Simulation summary

Task: estimate the r²SCAN result for Ga2Pt3Rh in Pmc21.
Answer: reflectance (450 nm) 53 %, reflectance (550 nm) 57 %, reflectance (633 nm) 62 % and reflectance (650 nm) 62 %

Task: estimate the r²SCAN result for Al6Zn2La in P4/mmm.
Answer: reflectance (450 nm) 77 %, reflectance (550 nm) 77 %, reflectance (633 nm) 73 % and reflectance (650 nm) 73 %

Task: estimate the r²SCAN result for Zn2Ni6La3 in Im-3m.
Answer: reflectance (450 nm) 58 %, reflectance (550 nm) 60 %, reflectance (633 nm) 62 % and reflectance (650 nm) 63 %

Task: estimate the r²SCAN result for TaRhSi in P21/m.
Answer: reflectance (450 nm) 52 %, reflectance (550 nm) 56 %, reflectance (633 nm) 56 % and reflectance (650 nm) 56 %

Task: estimate the r²SCAN result for Th4PdPt3 in Pmm2.
Answer: reflectance (450 nm) 41 %, reflectance (550 nm) 50 %, reflectance (633 nm) 56 % and reflectance (650 nm) 57 %

Task: estimate the r²SCAN result for InTiRh2 in I4/mmm.
Answer: reflectance (450 nm) 56 %, reflectance (550 nm) 50 %, reflectance (633 nm) 52 % and reflectance (650 nm) 52 %

Q: What does r²SCAN give for C15 TiCo2 in Fd-3m?
A: The reflectance (450 nm) is 57 %, the reflectance (550 nm) is 52 %, the reflectance (633 nm) is 63 % and the reflectance (650 nm) is 64 %.

Task: estimate the r²SCAN result for Cu5TiSc4 in P4/mmm.
Answer: reflectance (450 nm) 32 %, reflectance (550 nm) 39 %, reflectance (633 nm) 48 % and reflectance (650 nm) 49 %

Q: What does r²SCAN give for PtPd3Ge4 in Pm?
A: The reflectance (450 nm) is 53 %, the reflectance (550 nm) is 55 %, the reflectance (633 nm) is 53 % and the reflectance (650 nm) is 53 %.

Q: What does r2SCAN+rVV10 give for ThAg3I2Br6 in C2/m?
A: The reflectance (450 nm) is 14 %, the reflectance (550 nm) is 12 %, the reflectance (633 nm) is 11 % and the reflectance (650 nm) is 11 %.

Task: estimate the r²SCAN result for ZnRhCaSi2 in I-4m2.
Answer: reflectance (450 nm) 40 %, reflectance (550 nm) 37 %, reflectance (633 nm) 45 % and reflectance (650 nm) 49 %

Q: What does r²SCAN give for Pt3NiLa3 in Imm2?
A: The reflectance (450 nm) is 49 %, the reflectance (550 nm) is 46 %, the reflectance (633 nm) is 50 % and the reflectance (650 nm) is 51 %.

Q: What does r²SCAN give for ordered CaPd2Sn0.5Si1.5 in P-4m2?
A: The reflectance (450 nm) is 54 %, the reflectance (550 nm) is 68 %, the reflectance (633 nm) is 70 % and the reflectance (650 nm) is 71 %.

Q: What does r²SCAN give for Heusler SnMnCo2?
A: The reflectance (450 nm) is 53 %, the reflectance (550 nm) is 49 %, the reflectance (633 nm) is 42 % and the reflectance (650 nm) is 41 %.

Q: What does r2SCAN+rVV10 give for La3Se5 in P63/mcm?
A: The reflectance (450 nm) is 32 %, the reflectance (550 nm) is 26 %, the reflectance (633 nm) is 23 % and the reflectance (650 nm) is 22 %.

Q: What does r²SCAN give for Ga4PtRhSr2 in Amm2?
A: The reflectance (450 nm) is 38 %, the reflectance (550 nm) is 54 %, the reflectance (633 nm) is 64 % and the reflectance (650 nm) is 64 %.

Q: What does r²SCAN give for NdCu4Au in F-43m?
A: The reflectance (450 nm) is 54 %, the reflectance (550 nm) is 56 %, the reflectance (633 nm) is 42 % and the reflectance (650 nm) is 39 %.

Q: What does r²SCAN give for SnPdNiHf in F-43m?
A: The reflectance (450 nm) is 43 %, the reflectance (550 nm) is 44 %, the reflectance (633 nm) is 51 % and the reflectance (650 nm) is 50 %.

Task: estimate the r²SCAN result for SnRh2Y6 in Immm.
Answer: reflectance (450 nm) 48 %, reflectance (550 nm) 52 %, reflectance (633 nm) 51 % and reflectance (650 nm) 51 %

Q: What does r²SCAN give for SnRh3Ba3 in Cmcm?
A: The reflectance (450 nm) is 48 %, the reflectance (550 nm) is 50 %, the reflectance (633 nm) is 49 % and the reflectance (650 nm) is 50 %.

Task: estimate the r²SCAN result for CuMgBaAs2 in I-4m2.
Answer: reflectance (450 nm) 31 %, reflectance (550 nm) 29 %, reflectance (633 nm) 29 % and reflectance (650 nm) 27 %

Q: What does r²SCAN give for AlAu3Ba4 in Pmm2?
A: The reflectance (450 nm) is 34 %, the reflectance (550 nm) is 45 %, the reflectance (633 nm) is 55 % and the reflectance (650 nm) is 56 %.

Task: estimate the r²SCAN result for Zn5Mn4 in I4/mmm.
Answer: reflectance (450 nm) 53 %, reflectance (550 nm) 52 %, reflectance (633 nm) 54 % and reflectance (650 nm) 55 %

Task: estimate the r²SCAN result for Mg6PdAg5 in P2/m.
Answer: reflectance (450 nm) 77 %, reflectance (550 nm) 66 %, reflectance (633 nm) 69 % and reflectance (650 nm) 71 %

Task: estimate the r²SCAN result for RhNb4 in R-3m.
Answer: reflectance (450 nm) 63 %, reflectance (550 nm) 69 %, reflectance (633 nm) 70 % and reflectance (650 nm) 71 %

Task: estimate the r²SCAN result for Rh6ZrGe3P in P-6m2.
Answer: reflectance (450 nm) 51 %, reflectance (550 nm) 54 %, reflectance (633 nm) 52 % and reflectance (650 nm) 52 %

Task: estimate the r²SCAN result for MgIn2Ga2 in P4/mbm.
Answer: reflectance (450 nm) 86 %, reflectance (550 nm) 85 %, reflectance (633 nm) 85 % and reflectance (650 nm) 85 %

Task: estimate the r²SCAN result for Mg4La3Sr in Pmmm.
Answer: reflectance (450 nm) 51 %, reflectance (550 nm) 57 %, reflectance (633 nm) 59 % and reflectance (650 nm) 59 %

Q: What does r²SCAN give for Fe3Ta2Sc in P4/mmm?
A: The reflectance (450 nm) is 53 %, the reflectance (550 nm) is 52 %, the reflectance (633 nm) is 52 % and the reflectance (650 nm) is 52 %.

Task: estimate the r²SCAN result for Nb2As in Pnma.
Answer: reflectance (450 nm) 52 %, reflectance (550 nm) 55 %, reflectance (633 nm) 57 % and reflectance (650 nm) 58 %

Task: estimate the r²SCAN result for RhMn3V4 in P4/mmm.
Answer: reflectance (450 nm) 51 %, reflectance (550 nm) 52 %, reflectance (633 nm) 56 % and reflectance (650 nm) 57 %

Task: estimate the r²SCAN result for ZnHf4N2 in Cmcm.
Answer: reflectance (450 nm) 48 %, reflectance (550 nm) 46 %, reflectance (633 nm) 48 % and reflectance (650 nm) 49 %